When MoK2OCl5 (I4mm) ([100] axis strained uniaxially by -2%) is calculated with SevenNet-l3i5+D3(BJ) (machine-learned potential), the energy relative to the unstrained cell is 0.722 meV/atom and the uniaxial stress, positive in tension is -0.464 GPa.

We ran PET-OMat-S (machine-learned potential) on monoclinic NbInO4 ([010] axis strained uniaxially by +1%) and found that its energy relative to the unstrained cell is 0.570 meV/atom and its uniaxial stress, positive in tension is 1.424 GPa.

We ran rMS-RPBEl on Pd3Cr (I4/mmm) ((001) biaxial strain, ε∥ = -2.4%, ε⊥ = 0) (remark: doubtful) and found that its energy relative to the unstrained cell is 20.09 meV/atom and its mean in-plane stress, positive in tension is -9.774 GPa.

We ran rev-vdW-DF2 on PbSnSeTe (P4/nmm) (-1.5% biaxial strain parallel to (001)) (remark: doubtful) and found that its energy relative to the unstrained cell is 6.042 meV/atom.

When Zr4NO (I4_1md) ([001] axis strained uniaxially by -2%) is calculated with DFT (r2SCAN), the energy relative to the unstrained cell is 6.498 meV/atom and the uniaxial stress, positive in tension is -6.509 GPa.

When Ir3Sc4 (R-3m) ([11-20] axis strained uniaxially by +1%) is calculated with PET-OMat-S (machine-learned potential), the energy relative to the unstrained cell is 0.668 meV/atom and the uniaxial stress, positive in tension is 1.123 GPa.

When Al3Zr2 (Fdd2) (-3% biaxial strain parallel to (001)) is calculated with EAM (force field), the energy relative to the unstrained cell is 9.331 meV/atom and the mean in-plane stress, positive in tension is -2.477 GPa.

When GaAlZn2Au4La2 (C222) (shear strain of +1.8% between the [100] and [010] directions) is calculated with hybrid DFT (HSE06), the energy relative to the unstrained cell is 0.705 meV/atom and the shear stress is 0.569 GPa.

We ran SOGGA11 on SrTlO6I (P312) (-3% uniaxial strain along [1-100], other dimensions held) and found that its energy relative to the unstrained cell is 7.987 meV/atom and its uniaxial stress, positive in tension is -4.415 GPa.

When tetragonal perovskite NbKO3 (-2% biaxial strain parallel to (110)) is calculated with DFT (r2SCAN), the energy relative to the unstrained cell is 9.133 meV/atom and the mean in-plane stress, positive in tension is -5.553 GPa.

We ran BEEF-vdW on In3Ga4P3Sb4 (R3m) (+2.25% uniaxial strain along [0001], other dimensions held) and found that its energy relative to the unstrained cell is 4.107 meV/atom and its uniaxial stress, positive in tension is 2.029 GPa.

We ran EAM (force field) on CuFeNiCo (Pmm2) ((001) biaxial strain, ε∥ = +3%, ε⊥ = 0) and found that its energy relative to the unstrained cell is 18.88 meV/atom and its mean in-plane stress, positive in tension is 8.301 GPa.

When Sn5STe4 (Imm2) (+3% biaxial strain in the (100) plane) is calculated with N12, the energy relative to the unstrained cell is 9.242 meV/atom and the mean in-plane stress, positive in tension is 1.454 GPa.

When BiInCs2I6 (R3) (shear strain of +2.25% between the [1-100] and [0001] directions) is calculated with SevenNet-0 (machine-learned potential) (remark: doubtful: it relaxed to a cell whose proportions differ from the given one's by over 8%), the energy relative to the unstrained cell is 0.450 meV/atom and the shear stress is 0.066 GPa.

We ran MACE-MPA-0 (machine-learned potential) on In3Ag8 (C2/m) (shear strain of +2.4% between the [100] and [010] directions) and found that its energy relative to the unstrained cell is 1.019 meV/atom and its shear stress is 0.712 GPa.

When SrGe2I6 (C2/m) (-1% biaxial strain parallel to (001)) is calculated with rev-vdW-DF2, the energy relative to the unstrained cell is 0.652 meV/atom and the mean in-plane stress, positive in tension is -0.256 GPa.

When gamma-TaNO (shear strain of +2.25% between the [100] and [010] directions) is calculated with DFT-PBEsol, the energy relative to the unstrained cell is 1.227 meV/atom and the shear stress is 1.299 GPa.

We ran DFT-PBEsol on Sn2CdPb2S5 (R-3m) (+1% biaxial strain parallel to (0001)) and found that its energy relative to the unstrained cell is 1.066 meV/atom and its mean in-plane stress, positive in tension is 0.881 GPa.

We ran EAM (force field) on CuAu2Pd5 (I4/mmm) ([100] axis strained uniaxially by +0.75%) and found that its energy relative to the unstrained cell is 0.298 meV/atom and its uniaxial stress, positive in tension is 0.850 GPa.

We ran rVV10 on TiZr3SSe7 (P3m1) (+1.2% biaxial strain in the (0001) plane) and found that its energy relative to the unstrained cell is 2.639 meV/atom and its mean in-plane stress, positive in tension is 1.431 GPa.

When VMoReSe5Te (Cm) (shear strain of +3.6% between the [010] and [100] directions) is calculated with r²SCAN+D3(BJ), the energy relative to the unstrained cell is 2.372 meV/atom and the shear stress is 0.995 GPa.

We ran PET-MAD-S 1.6 (machine-learned potential) on Ag2Au4Y (I4/mmm) (-1% biaxial strain parallel to (001)) and found that its energy relative to the unstrained cell is 2.178 meV/atom and its mean in-plane stress, positive in tension is -1.833 GPa.

We ran PET-OMAD-S (machine-learned potential) on Ga4CuPd3La2 (P-4m2) ([100] axis strained uniaxially by -1.6%) and found that its energy relative to the unstrained cell is 0.483 meV/atom and its uniaxial stress, positive in tension is -0.526 GPa.

When ilmenite-type SnCaO3 (shear strain of +0.75% between the [0001] and [1-100] directions) is calculated with rigid-ion Morse (force field), the energy relative to the unstrained cell is 0.150 meV/atom and the shear stress is 0.477 GPa.